Computed values

We ran HSE06 on r²SCAN geometries on a Zn atom (bonded to 4 O; 3.95 Å from the defect) at an O vacancy holding one H (charge -1; as H on metal; the missing O was bonded to 2 In and 2 Ga; nearest metals Ga at 2.1 Å, In at 2.4 Å, Ga at 2.4 Å, In at 2.8 Å and In at 3.2 Å) in amorphous InGaZnO4 (cooled at 270 K/ps) (remark: such values missed their lab check; a learned potential made the glass; it may ionize in a larger cell; metals trap two of the electrons, and in HSE06 such forms are almost never as stable as charge +1; includes a lasting rearrangement of the glass) and found that its C_Q (e²qQ/h) of ⁶⁷Zn is 7.4 MHz.

When a Zn atom (bonded to 4 O; 3.24 Å from the defect) at an O vacancy (charge 0; the missing O was bonded to 2 In and 2 Zn; nearest metals In at 1.4 Å, Zn at 2.1 Å, In at 2.7 Å, Zn at 3.2 Å and Zn at 3.3 Å) in a-In-Zn-O (cation ratio In:Zn = 1:3) is calculated with LAK on r²SCAN geometries (remark: such values missed their lab check; a learned potential made the glass; includes a lasting rearrangement of the glass), the C_Q (e²qQ/h) of ⁶⁷Zn is 15.4 MHz.

We ran DFT (r2SCAN) on a Zn atom (bonded to 3 O; to 4 O without the defect; 1.67 Å from the defect) at an O vacancy (charge 0; the missing O was bonded to 1 In, 1 Ga and 1 Zn; nearest metals Zn at 1.7 Å, In at 1.8 Å, Ga at 2.4 Å, Zn at 2.9 Å and In at 3.2 Å) in amorphous phase of In-Ga-Zn-O with 2:1:2 cation stoichiometry (remark: such values missed their lab check; a learned potential made the glass) and found that its C_Q (e²qQ/h) of ⁶⁷Zn is -12.5 MHz and its quadrupole asymmetry parameter η is 0.42.

When a Zn atom (bonded to 3 O; to 4 O without the defect; 1.43 Å from the defect) at an O vacancy (charge 0; the missing O was bonded to 1 Ga and 3 Zn; nearest metals Zn at 1.4 Å, Zn at 1.6 Å, Zn at 2.0 Å, Ga at 2.5 Å and Zn at 2.9 Å) in amorphous phase of In-Ga-Zn-O with 1:3:6 cation stoichiometry is calculated with DFT (r2SCAN) (remark: such values missed their lab check; a learned potential made the glass), the C_Q (e²qQ/h) of ⁶⁷Zn is 16.6 MHz and the quadrupole asymmetry parameter η is 0.83.